DFT results

CuPdYLa (110) (space group F-43m, no. 216), 7.5 Å thick by HSEsol+SOC → calculated band gap 0.0 eV